First-principles data

formula & symmetry & system & theory & remark & result \\
\hline
α-Al$_2$O$_3$ & - & vacancy–F complex (V$_{O}$–F$_{O}$), net spin moment: 0 μB for charge +1, 1 μB for charge 0, metastable defect configuration for charge +1 & DD-r2SCAN & such values missed their lab check & relaxation energy (charge +1, from the geometry of charge 0) 1.80 eV; Huang Rhys factor (charge +1, from the geometry of charge 0) 41; effective phonon energy (charge +1, along the +1/0 configuration coordinate) 38 meV; relaxation energy (charge 0, from the geometry of charge +1) 1.86 eV; Huang Rhys factor (charge 0, from the geometry of charge +1) 38; effective phonon energy (charge 0, along the +1/0 configuration coordinate) 43 meV \\
monoclinic HfO$_2$ & - & vacancy–C complex (V$_{O}$–C$_{O}$), on O bonded to 4 Hf at 2.20 Å on average and O bonded to 3 Hf at 2.08 Å on average, magnetization 0 μB per cell at charge 0 and 1 μB per cell at charge -1 & DFT-r2SCAN & such values missed their lab check & relaxation energy (charge 0, from the geometry of charge -1) 1.03 eV; Huang Rhys factor (charge 0, from the geometry of charge -1) 34; effective phonon energy (charge 0, along the 0/-1 configuration coordinate) 24 meV; relaxation energy (charge -1, from the geometry of charge 0) 0.95 eV; Huang Rhys factor (charge -1, from the geometry of charge 0) 32; effective phonon energy (charge -1, along the 0/-1 configuration coordinate) 24 meV \\
beta-Si3N4 & P63/m & C on N's site next to interstitial H, on the N site with 3 Si neighbours at a mean 1.74 Å, net spin 1 μB at charge -1 and 0 μB at charge -2, in a metastable form at charge -2 & DFT-r2SCAN & one charge is never the lowest (negative U); the pair isn't bound at some charges; from an extrapolated curve; such values missed their lab check & relaxation energy (charge -2, from the geometry of charge -1) 1.40 eV; Huang Rhys factor (charge -2, from the geometry of charge -1) 25 \\
monoclinic InGaZnO$_4$ & P2/m & F–Si complex (F$_{i}$–Si$_{Ga}$), ordered cation arrangement, net magnetization 1 μB (q = +1), 0 μB (q = 0), local-minimum rather than ground-state structure for q = 0 & DFT-r2SCAN & the same atoms are lower as another defect; one charge would lose its carrier to a band; from an extrapolated curve; such values missed their lab check & relaxation energy (charge +1, from the geometry of charge 0) 0.57 eV \\
GaP & - & Ga interstitial (Ga$_{i}$), N↑ − N↓ equivalent to 0 μB at q = +1 and 1 μB at q = 0 & HISS & one charge is never the lowest (negative U); such values missed their lab check & relaxation energy (charge +1, from the geometry of charge 0) 1.06 eV \\
Si & - & Fe–C complex (Fe$_{i}$–C$_{Si}$), net spin moment: 3 μB for charge +1, 2 μB for charge 0, metastable defect configuration for charge 0 & DD-r2SCAN & the pair isn't bound at some charges; such values missed their lab check & relaxation energy (charge +1, from the geometry of charge 0) 0.13 eV; Huang Rhys factor (charge +1, from the geometry of charge 0) 5.7; effective phonon energy (charge +1, along the +1/0 configuration coordinate) 23 meV; relaxation energy (charge 0, from the geometry of charge +1) 0.10 eV; Huang Rhys factor (charge 0, from the geometry of charge +1) 4.6; effective phonon energy (charge 0, along the +1/0 configuration coordinate) 22 meV \\
rutile TiO2 & P42/mnm & vacancy of Ti, net spin 0 μB at charge -2 and 1 μB at charge -3, in a metastable form at charge -3 & DFT-HSE06 & one charge is never the lowest (negative U); an unsure charge correction; depends on the cell's size; such values missed their lab check & relaxation energy (charge -2, from the geometry of charge -3) 0.94 eV; Huang Rhys factor (charge -2, from the geometry of charge -3) 15; effective phonon energy (charge -2, along the -2/-3 configuration coordinate) 54 meV; effective phonon energy (charge -3, along the -2/-3 configuration coordinate) 48 meV \\
GaSb & - & O-on-Sb substitution (O$_{Sb}$), N↑ − N↓ equivalent to 0 μB at q = +1 and 1 μB at q = 0 & DFT-r2SCAN & one charge is never the lowest (negative U); such values missed their lab check & relaxation energy (charge +1, from the geometry of charge 0) 0.29 eV; Huang Rhys factor (charge +1, from the geometry of charge 0) 29; effective phonon energy (charge +1, along the +1/0 configuration coordinate) 10 meV; relaxation energy (charge 0, from the geometry of charge +1) 0.16 eV; Huang Rhys factor (charge 0, from the geometry of charge +1) 16; effective phonon energy (charge 0, along the +1/0 configuration coordinate) 9 meV \\
tetragonal SrTiO$_3$ & I4/mcm & vanadium-on-Ti substitution, N↑ − N↓ equivalent to 1 μB at q = 0 and 2 μB at q = -1 & DFT-r2SCAN & depends on the cell's size; may include a distortion of the host itself; such values missed their lab check & relaxation energy (charge 0, from the geometry of charge -1) 0.72 eV; Huang Rhys factor (charge 0, from the geometry of charge -1) 24; effective phonon energy (charge 0, along the 0/-1 configuration coordinate) 20 meV; relaxation energy (charge -1, from the geometry of charge 0) 0.66 eV; Huang Rhys factor (charge -1, from the geometry of charge 0) 24; effective phonon energy (charge -1, along the 0/-1 configuration coordinate) 17 meV \\
4H-SiC & - & N–S complex (N$_{i}$–S$_{C}$), h configuration on the C sublattice, M(q = +1) = 0 μ_B, M(q = 0) = 1 μ_B, with the q = 0 state metastable & HISS & one charge is never the lowest (negative U); from an extrapolated curve; such values missed their lab check & relaxation energy (charge 0, from the geometry of charge +1) 0.54 eV; Huang Rhys factor (charge 0, from the geometry of charge +1) 10 \\
zircon-type HfSiO$_4$ & - & Ge-on-Hf substitution (Ge$_{Hf}$), N↑ − N↓ equivalent to 1 μB at q = -1 and 0 μB at q = -2 & HISS & one charge is never the lowest (negative U); such values missed their lab check & relaxation energy (charge -1, from the geometry of charge -2) 1.46 eV; Huang Rhys factor (charge -1, from the geometry of charge -2) 37; effective phonon energy (charge -1, along the -1/-2 configuration coordinate) 34 meV; relaxation energy (charge -2, from the geometry of charge -1) 1.74 eV; Huang Rhys factor (charge -2, from the geometry of charge -1) 55; effective phonon energy (charge -2, along the -1/-2 configuration coordinate) 27 meV \\
GaAs & - & vacancy–Se complex (V$_{As}$–Se$_{As}$), net spin moment: 1 μB for charge -1, 0 μB for charge -2, metastable defect configuration for charge -1 & DFT-r2SCAN & one charge is never the lowest (negative U); the same atoms are lower as another defect; it has rearranged away from the named sites; such values missed their lab check & relaxation energy (charge -1, from the geometry of charge -2) 0.08 eV; Huang Rhys factor (charge -1, from the geometry of charge -2) 4.9; effective phonon energy (charge -1, along the -1/-2 configuration coordinate) 14 meV; relaxation energy (charge -2, from the geometry of charge -1) 0.10 eV; Huang Rhys factor (charge -2, from the geometry of charge -1) 5.6; effective phonon energy (charge -2, along the -1/-2 configuration coordinate) 17 meV \\
GaN & - & F–vacancy complex (F$_{i}$–V$_{Ga}$), N↑ − N↓ equivalent to 1 μB at q = -1 and 0 μB at q = -2 & DFT-HSE06 & such values missed their lab check & relaxation energy (charge -1, from the geometry of charge -2) 0.57 eV; Huang Rhys factor (charge -1, from the geometry of charge -2) 15; effective phonon energy (charge -1, along the -1/-2 configuration coordinate) 32 meV; relaxation energy (charge -2, from the geometry of charge -1) 0.67 eV; Huang Rhys factor (charge -2, from the geometry of charge -1) 17; effective phonon energy (charge -2, along the -1/-2 configuration coordinate) 34 meV \\
3R-MoS2 & R3m & Cl on S's site, on the 3a site with 3 Mo neighbours at a mean 2.40 Å & DFT-HSE06 & unreliable, as a larger cell changes the relaxation energy greatly; this method missed its lab check on levels & relaxation energy (hole capture at charge 0) 0.19 eV \\
monoclinic ZrO$_2$ & - & C at an interstitial site (C$_{i}$), net spin moment: 1 μB for charge +3, 0 μB for charge +2, metastable defect configuration for charge +3 & HISS & one charge is never the lowest (negative U); such values missed their lab check & relaxation energy (charge +3, from the geometry of charge +2) 1.47 eV; Huang Rhys factor (charge +3, from the geometry of charge +2) 32; effective phonon energy (charge +3, along the +3/+2 configuration coordinate) 42 meV; relaxation energy (charge +2, from the geometry of charge +3) 1.78 eV; Huang Rhys factor (charge +2, from the geometry of charge +3) 33; effective phonon energy (charge +2, along the +3/+2 configuration coordinate) 51 meV \\
α-quartz GeO$_2$ & - & Y-on-Ge substitution (Y$_{Ge}$), N↑ − N↓ equivalent to 1 μB at q = 0 and 0 μB at q = -1 & DD-r2SCAN & the same atoms are lower as another defect; such values missed their lab check & relaxation energy (charge 0, from the geometry of charge -1) 1.52 eV; relaxation energy (charge -1, from the geometry of charge 0) 2.17 eV \\
cubic Y$_2$O$_3$ & Ia$\bar{3}$ & Ge-on-Y substitution (Ge$_{Y}$), at the Y site with 6 O neighbors (average distance 2.28 Å), spin moment 0 μB in the +1 charge state and 1 μB in the 0 charge state & DFT-HSE06 & one charge is never the lowest (negative U); from an extrapolated curve; such values missed their lab check & relaxation energy (charge 0, from the geometry of charge +1) 1.76 eV \\
hexagonal La$_2$O$_3$ & - & Fe-on-La substitution (Fe$_{La}$), N↑ − N↓ equivalent to 6 μB at q = +1 and 5 μB at q = 0 & HISS & such values missed their lab check & relaxation energy (charge +1, from the geometry of charge 0) 1.14 eV; Huang Rhys factor (charge +1, from the geometry of charge 0) 40; effective phonon energy (charge +1, along the +1/0 configuration coordinate) 23 meV; relaxation energy (charge 0, from the geometry of charge +1) 1.24 eV; Huang Rhys factor (charge 0, from the geometry of charge +1) 41; effective phonon energy (charge 0, along the +1/0 configuration coordinate) 26 meV \\
AlN & - & Ag-on-Al substitution (Ag$_{Al}$), N↑ − N↓ equivalent to 3 μB at q = +1 and 2 μB at q = 0 & DD-r2SCAN & such values missed their lab check & relaxation energy (charge +1, from the geometry of charge 0) 0.51 eV; Huang Rhys factor (charge +1, from the geometry of charge 0) 8.3; effective phonon energy (charge +1, along the +1/0 configuration coordinate) 47 meV; relaxation energy (charge 0, from the geometry of charge +1) 0.52 eV; Huang Rhys factor (charge 0, from the geometry of charge +1) 8.3; effective phonon energy (charge 0, along the +1/0 configuration coordinate) 50 meV \\
InP & - & antisite In on the P sublattice (In$_{P}$), N↑ − N↓ equivalent to 2 μB at q = 0 and 1 μB at q = -1 & DD-r2SCAN & such values missed their lab check & relaxation energy (charge 0, from the geometry of charge -1) 0.24 eV; Huang Rhys factor (charge 0, from the geometry of charge -1) 17; effective phonon energy (charge 0, along the 0/-1 configuration coordinate) 13 meV; relaxation energy (charge -1, from the geometry of charge 0) 0.26 eV; Huang Rhys factor (charge -1, from the geometry of charge 0) 17; effective phonon energy (charge -1, along the 0/-1 configuration coordinate) 14 meV \\
diamond-cubic Ge & Fd-3m & As on Ge's site next to P on Ge's site, net spin 0 μB at charge +2 and 1 μB at charge +1 & HISS & the pair isn't bound at some charges; such values missed their lab check & relaxation energy (charge +2, from the geometry of charge +1) 0.41 eV; Huang Rhys factor (charge +2, from the geometry of charge +1) 20; effective phonon energy (charge +2, along the +2/+1 configuration coordinate) 21 meV; effective phonon energy (charge +1, along the +2/+1 configuration coordinate) 16 meV \\
α-quartz SiO2 & P3221 & Zr on Si's site next to a vacancy of Si, net spin 1 μB at charge +1 and 0 μB at charge 0 & DFT-r2SCAN & from an extrapolated curve; such values missed their lab check & relaxation energy (charge +1, from the geometry of charge 0) 1.10 eV; Huang Rhys factor (charge +1, from the geometry of charge 0) 40 \\
orthorhombic Si$_2$N$_2$O & Cmc2$_1$ & Ti-on-Si substitution (Ti$_{Si}$), N↑ − N↓ equivalent to 0 μB at q = 0 and 1 μB at q = -1 & DFT-r2SCAN & such values missed their lab check & relaxation energy (charge 0, from the geometry of charge -1) 0.91 eV; Huang Rhys factor (charge 0, from the geometry of charge -1) 17; effective phonon energy (charge 0, along the 0/-1 configuration coordinate) 46 meV; relaxation energy (charge -1, from the geometry of charge 0) 0.89 eV; Huang Rhys factor (charge -1, from the geometry of charge 0) 17; effective phonon energy (charge -1, along the 0/-1 configuration coordinate) 44 meV \\
cubic diamond (C) & - & O–vacancy pair (V$_{C}$–O$_{C}$), N↑ − N↓ equivalent to 1 μB at q = +1 and 2 μB at q = 0 & DD-r2SCAN & may be a broken-symmetry spin state; such values missed their lab check & relaxation energy (charge +1, from the geometry of charge 0) 0.12 eV; Huang Rhys factor (charge +1, from the geometry of charge 0) 1.3; effective phonon energy (charge +1, along the +1/0 configuration coordinate) 88 meV; relaxation energy (charge 0, from the geometry of charge +1) 0.11 eV; Huang Rhys factor (charge 0, from the geometry of charge +1) 1.3; effective phonon energy (charge 0, along the +1/0 configuration coordinate) 84 meV \\
rhombohedral LaAlO$_3$ & R$\bar{3}$c & Sc-on-Al substitution (Sc$_{Al}$), N↑ − N↓ equivalent to 1 μB at q = +1 and 0 μB at q = 0 & HISS & from an extrapolated curve; such values missed their lab check & relaxation energy (charge +1, from the geometry of charge 0) 1.21 eV; Huang Rhys factor (charge +1, from the geometry of charge 0) 32 \\
beta-Ga2O3 & C2/m & Au on Ga's site, on the Ga site with 6 O neighbours at a mean 2.00 Å, net spin 1 μB at charge -1 and 0 μB at charge -2 & HISS & it has rearranged away from the named sites; such values missed their lab check & relaxation energy (charge -1, from the geometry of charge -2) 1.86 eV; relaxation energy (charge -2, from the geometry of charge -1) 2.02 eV \\
cubic In$_2$O$_3$ & - & Te-on-O substitution (Te$_{O}$), N↑ − N↓ equivalent to 1 μB at q = +1 and 0 μB at q = 0 & HISS & one charge is never the lowest (negative U); such values missed their lab check & relaxation energy (charge +1, from the geometry of charge 0) 1.19 eV; Huang Rhys factor (charge +1, from the geometry of charge 0) 62; effective phonon energy (charge +1, along the +1/0 configuration coordinate) 17 meV; relaxation energy (charge 0, from the geometry of charge +1) 1.22 eV; Huang Rhys factor (charge 0, from the geometry of charge +1) 66; effective phonon energy (charge 0, along the +1/0 configuration coordinate) 16 meV \\
zinc-blende SiGe & F-43m & Ir on Si's site, an ordered alloy, net spin 0 μB at charge +1 and 1 μB at charge 0 & DFT-r2SCAN & such values missed their lab check & relaxation energy (charge +1, from the geometry of charge 0) 0.09 eV; Huang Rhys factor (charge +1, from the geometry of charge 0) 6.9; effective phonon energy (charge +1, along the +1/0 configuration coordinate) 13 meV; relaxation energy (charge 0, from the geometry of charge +1) 0.03 eV; Huang Rhys factor (charge 0, from the geometry of charge +1) 2.5; effective phonon energy (charge 0, along the +1/0 configuration coordinate) 12 meV \\
rutile SnO$_2$ & P4$_2$/mnm & Pt-on-Sn substitution (Pt$_{Sn}$), N↑ − N↓ equivalent to 1 μB at q = +1 and 0 μB at q = 0 & HISS & such values missed their lab check & relaxation energy (charge +1, from the geometry of charge 0) 0.77 eV; Huang Rhys factor (charge +1, from the geometry of charge 0) 13; effective phonon energy (charge +1, along the +1/0 configuration coordinate) 52 meV; relaxation energy (charge 0, from the geometry of charge +1) 0.84 eV; Huang Rhys factor (charge 0, from the geometry of charge +1) 14; effective phonon energy (charge 0, along the +1/0 configuration coordinate) 56 meV \\
cubic Cu$_2$O & Pn$\bar{3}$m & Zn-on-Cu substitution (Zn$_{Cu}$), N↑ − N↓ equivalent to 0 μB at q = +1 and 1 μB at q = 0 & DD-r2SCAN & such values missed their lab check & relaxation energy (charge +1, from the geometry of charge 0) 0.31 eV; Huang Rhys factor (charge +1, from the geometry of charge 0) 41; effective phonon energy (charge +1, along the +1/0 configuration coordinate) 7 meV; relaxation energy (charge 0, from the geometry of charge +1) 0.31 eV; Huang Rhys factor (charge 0, from the geometry of charge +1) 20; effective phonon energy (charge 0, along the +1/0 configuration coordinate) 14 meV \\
zinc-blende CdTe & F-43m & Ta on Cd's site, net spin 0 μB at charge +3 and 1 μB at charge +2 & HISS & such values missed their lab check & relaxation energy (charge +3, from the geometry of charge +2) 0.32 eV; Huang Rhys factor (charge +3, from the geometry of charge +2) 25; effective phonon energy (charge +3, along the +3/+2 configuration coordinate) 12 meV; relaxation energy (charge +2, from the geometry of charge +3) 0.35 eV; Huang Rhys factor (charge +2, from the geometry of charge +3) 25; effective phonon energy (charge +2, along the +3/+2 configuration coordinate) 13 meV \\
MgO & - & Tc-on-Mg substitution (Tc$_{Mg}$), N↑ − N↓ equivalent to 2 μB at q = +3 and 3 μB at q = +2 & DD-r2SCAN & such values missed their lab check & relaxation energy (charge +3, from the geometry of charge +2) 1.18 eV; Huang Rhys factor (charge +3, from the geometry of charge +2) 14; effective phonon energy (charge +3, along the +3/+2 configuration coordinate) 78 meV; relaxation energy (charge +2, from the geometry of charge +3) 1.23 eV; Huang Rhys factor (charge +2, from the geometry of charge +3) 15; effective phonon energy (charge +2, along the +3/+2 configuration coordinate) 76 meV \\